Calculated properties

CrTe2I (C2/m, no. 12), neutral Cr vacancy defect, supercell size: 24 atoms, reference: pure elements / r²SCAN+rVV10 (remark: doubtful: it includes the strain energy of another functional's geometry) / formation energy 2.4 eV
Li2TeI6 (R-3, no. 148) / PET-MAD-S 1.6+D3(BJ) (machine-learned potential) / V/N 34 Å^3/atom
CaHg2 (P6/mmm, no. 191), neutral Hg vacancy defect, 36-atom supercell / HSE03 / DOS within ~0.4 eV of EF 0.456 states/eV per atom
Ti5As3 (P63/mcm), neutral Ti vacancy (5-fold site), 32-atom cell, Ti-rich / DFT (LDA) (remark: doubtful: it includes the strain energy of another functional's geometry) / formation energy 1.8 eV
Cu3Al (P3m1, no. 156) / HISS / calculated Eg 0.0 eV
AgZn2MnS4 (I-42m, no. 121), Br substitutional on S, 1 of 16 replaced / DFT-PBEsol / DOS within ~0.4 eV of EF 0.256 states/eV per atom / near-EF spin polarization 99.37 % / net spin magnetic moment per cell 17 Bohr magnetons / largest on-site spin moment 3.861 Bohr magnetons
NiTeS2 (R-3m, no. 166), neutral S vacancy defect, 28-atom supercell / DFT-PBEsol / DOS within ~0.4 eV of EF 0.615 states/eV per atom
Ni3Fe2Co (P1) / DFT (r2SCAN) / V/N 11 Å^3/atom
Ti3SiC (Pnma, no. 62) / DFT-PBEsol / K0 171 GPa
Ca3Au4Zn7 (P-1, no. 2) / DFT-PBEsol / DOS within ~0.4 eV of EF 0.402 states/eV per atom
(010) PbSnSSe surface (P2_1/m, no. 11), d_slab = 6.3 Å / DFT (LDA) (remark: doubtful: it includes the strain energy of another functional's geometry) / γ_surf 0.5 J/m2
(101) Mg2Au3Bi surface (P4/mmm, no. 123), d_slab = 12.7 Å / optB88-vdW / DOS within ~0.2 eV of EF 0.420 states/eV per atom
(001) Mn6Co5Pt surface (Immm, no. 71), d_slab = 18.2 Å / hybrid DFT (HSE06) / calculated Eg 0.0 eV
CdGa2Se2Te2 (P1, no. 1), neutral F interstitial defect, supercell size: 35 atoms, reference: pure elements / PBEsol+D3(BJ) (remark: doubtful: it includes the strain energy of another functional's geometry) / formation energy -1.7 eV
(11-20) SrMgCu2Zn2 surface (P-3m1, no. 164), d_slab = 8.6 Å / TM (remark: doubtful: it includes the strain energy of another functional's geometry) / γ_surf 1.2 J/m2
(100) Hf4ZrC2N3 surface (C2/m, no. 12), d_slab = 9.3 Å / hybrid DFT (HSE06) (remark: doubtful: it includes the strain energy of another functional's geometry) / γ_surf 2.9 J/m2
Zr3PdZn2 (P4/mmm, no. 123), neutral Zr-on-Zn antisite, supercell size: 24 atoms, reference: pure elements / MACE-MPA-0 (machine-learned potential) / formation energy 1.0 eV
WSTe (F-43m, no. 216) / SCAN+rVV10 (remark: doubtful: it includes the strain energy of another functional's geometry) / E_f -0.4 eV atom⁻¹
KCaAs (P4/nmm, no. 129) / DFT-PBEsol / lowest zone-centre optic mode frequency (negative when imaginary) 48.71 cm^-1 / average electronic part of the relative permittivity 5.925 / n_avg (long-wavelength limit, mean over directions) 2.434
MgV2Pd9 (P4/mmm, no. 123), neutral Pd-on-vanadium antisite, 48-atom supercell / DFT (r2SCAN) (remark: doubtful) / avg. 1NN radial relaxation around the defect (+ outward, − inward) 0.043 Å / maximum change in position of a host atom 0.052 Å
FeCo5 (P-62m), (10-10) surface, 3.7 Å film / hybrid DFT (HSE06) / calculated Eg 0.0 eV
BaPtPdIn2 (P4/nmm), (100) surface, 4.7 Å film / DFT (r2SCAN) / electron work function 2.9 eV
Ca3Mg3In2Ga, (10-10) film, approximately 14 Å thick, indexed in the ordered unit cell, with Ba on the outermost Ca sites / DFT-PBEsol / average nearest-neighbor distance 3.017 Å / separation of the outermost nuclei along the surface normal 13.20 Å / nearest-neighbour distance from a substitution site to the rest of the slab 3.436 Å
MgRu2Ge2 (P4/mbm), neutral Ru-on-Mg antisite, 30-atom cell, from the pure elements / DFT (r2SCAN) / formation energy 0.6 eV